{"compound": "FeCuAsI", "space_group": "P21/m", "method": "r2SCAN+rVV10", "ΔHf [eV per atom]": -0.04}
{"compound": "Sb4Se5S", "space_group": "P21/c", "method": "r2SCAN+rVV10", "magnetic moment per atom [μB per atom]": 0.00}
{"compound": "Zr3O(010) surface", "space_group": "Imma", "method": "DFT-r2SCAN", "surface energy per unit area [J/m^2]": 2.11}
{"compound": "Au2CmBr5", "space_group": "I4/m", "method": "r2SCAN+rVV10", "volumetric mass density [g/cm³]": 6.93, "energy relative to the most stable decomposition products [meV/atom]": 106, "energy of cohesion [eV per atom]": 3.38}
{"compound": "Ba2MoN2", "space_group": "Cmcm", "method": "DFT-r2SCAN", "remark": "the magnetic order is undecided", "magnetic moment per atom [μB per atom]": 0.00}
{"compound": "Na9Fe4VMo5O28", "space_group": "R3m", "method": "r2SCAN+U", "highest magnetic moment on any atom [μB]": 3.82, "net magnetization [T]": 0.00, "energy gain of the FM state over the most stable alternative spin configuration [meV per magnetic atom]": -210}
{"compound": "FeAlO3", "space_group": "C2/m", "method": "r2SCAN+U", "calculated VBM–CBM gap [eV]": 3.05}
{"compound": "Fe3Ni3Sb4", "space_group": "Pm", "method": "r2SCAN+rVV10", "volume per atom [Å³ per atom]": 16.4}
{"compound": "Ni2FeSbO6", "space_group": "R3", "method": "r2SCAN+U", "volumetric mass density [g/cm³]": 6.16, "energy relative to the most stable decomposition products [meV/atom]": 32}
{"compound": "Co2NiPt", "space_group": "P4/mmm", "method": "DFT-r2SCAN", "volumetric mass density [g/cm³]": 12.81, "energy relative to the most stable decomposition products [meV/atom]": 16, "energy of cohesion [eV per atom]": 5.05, "Fermi-level density of states [per eV per atom]": 0.67}
{"compound": "PmScSiO5", "space_group": "P-1", "method": "r2SCAN+rVV10", "remark": "4f moments left out", "magnetic moment per atom [μB per atom]": 0.00}
{"compound": "Mg3Mn2O5", "space_group": "I4/mmm", "method": "r2SCAN+U", "magnetic moment per atom [μB per atom]": 0.00}